## In0.625Ga0.375As/In0.9375Ga0.0625P on In0.5Ga0.5As(001)
HSE06+SOC results
conduction band offset (In0.9375Ga0.0625P relative to In0.625Ga0.375As): 0.372 eV
valence band offset (In0.625Ga0.375As relative to In0.9375Ga0.0625P): 0.479 eV
calculated bandgap of In0.625Ga0.375As: 0.542 eV
calculated bandgap of In0.9375Ga0.0625P: 1.39 eV

## Ca5Ge3/Ge(111) interface
r²SCAN results
interfacial energy: 0.254 J/m^2